Ba₃Ga₄Sn₂ (C2/m) by r²SCAN => cell volume per atom 30.9 A^3/atom
CoPd2NiGe8 (C2) by HSE06 => density of states N(E) averaged over approximately EF ± 0.4 eV 0.277 states/eV per atom
AgCuAl₂S₄ (I-42m), +1.5% biaxial strain in the (001) plane, other dimensions held by MS1 => me* 0.25 m_e
In₂S (C2/m) by MACE-MPA-0 (machine-learned potential) (remark: doubtful: it relaxed to a cell whose proportions differ from the given one's by over 8%) => cell volume per atom 28.4 A^3/atom